Relaxed structures from a DFT study of the aqueous cleavage of the Si-N bond of SiF3-N(SiH3)2 (a cluster model of silicon nitride) by HF2⁻; 1 further explicit water

They can include metastable forms and fragments. Learned potentials proposed many of the starting structures.

The reactants' complex (5 F, 9 H, 1 N, 1 O and 3 Si atoms, charge -1, singlet), relaxed in B3LYP-D4 in a continuum of water:
19
pbc="F F F"
F 0.139 1.738 1.721
Si 0.545 0.197 1.718
F 2.109 0.075 1.974
F -0.101 -0.303 3.103
N -0.069 -0.769 0.49
Si -1.741 -1.349 0.569
Si 0.847 -1.34 -0.906
F -2.212 1.686 -0.998
F -0.206 2.557 -1.726
O 1.776 1.455 -0.445
H -1.794 -2.688 1.205
H -2.544 -0.395 1.363
H -2.25 -1.455 -0.816
H 0.576 -0.548 -2.124
H 2.291 -1.39 -0.602
H 0.357 -2.722 -1.15
H 1.063 1.891 -0.985
H -1.288 2.082 -1.331
H 2.501 1.279 -1.061

The products' complex (5 F, 9 H, 1 N, 1 O and 3 Si atoms, charge -1, singlet), relaxed in B3LYP-D4 in a continuum of water:
19
pbc="F F F"
F 0.827 -1.915 -0.321
Si 1.199 -1.908 1.33
F 1.363 -3.571 1.429
F -0.453 -1.97 1.69
N -0.662 0.6 -0.912
Si -2.237 1.082 -0.319
Si 0.311 1.528 -2.033
F 2.829 -1.685 0.952
F 1.541 -1.644 2.961
O 1.013 0.027 1.211
H -2.175 2.537 -0.048
H -3.32 0.818 -1.302
H -2.534 0.336 0.926
H -0.216 1.487 -3.422
H 0.31 2.933 -1.563
H 1.686 0.978 -2.028
H -0.587 -0.411 -1.08
H 0.725 0.444 2.039
H 0.383 0.333 0.49

An intermediate (5 F, 9 H, 1 N, 1 O and 3 Si atoms, charge -1, singlet), relaxed in B3LYP-D4 in a continuum of water:
19
pbc="F F F"
F -0.38 -0.952 1.728
Si 0.079 0.269 0.737
F 1.638 0.744 0.9
F -0.382 1.395 1.918
N -0.985 0.954 -0.45
Si -0.989 0.326 -2.085
Si -2.038 2.273 0.019
F 0.623 -0.929 -0.394
F 3.104 -2.061 2.678
O 2.569 -2.636 0.342
H -1.929 1.158 -2.877
H -1.468 -1.075 -2.167
H 0.339 0.425 -2.737
H -2.952 1.905 1.126
H -2.884 2.605 -1.155
H -1.297 3.503 0.388
H 2.875 -2.3 1.741
H 2.238 -3.545 0.267
H 1.838 -2.06 0.021

An intermediate (5 F, 9 H, 1 N, 1 O and 3 Si atoms, charge -1, singlet), relaxed in B3LYP-D4 in a continuum of water:
19
pbc="F F F"
F -0.195 2.113 -0.201
Si -0.26 0.792 -1.269
F 1.39 0.997 -1.618
F -0.71 1.758 -2.566
N 0.379 -0.378 0.31
Si 2.057 -1.002 0.088
Si 0.078 0.369 1.923
F -0.299 -0.629 -2.17
F -2.975 -1.675 -0.471
O -1.917 0.467 -0.777
H 2.225 -1.588 -1.252
H 3.01 0.085 0.377
H 2.236 -2.07 1.104
H 0.262 -0.706 2.928
H 1.093 1.415 2.149
H -1.302 0.875 2.005
H -0.243 -1.196 0.248
H -2.521 -0.772 -0.599
H -2.308 1.147 -0.21
